Computed values

silicon vacancy close to the Si(001)/Si3N4 interface, 2.5 Å deep on the Si side of interface 1, 4 Si bonds at the site
functional: DFT-HSE06
remark: one site in one model; the carrier is trapped on other atoms nearby; its rebonding leaves an atom further out short of a bond; this method missed its lab check
isotropic HFCC (29Si) of the atom with the largest spin population, charge state +1: -222.4 MHz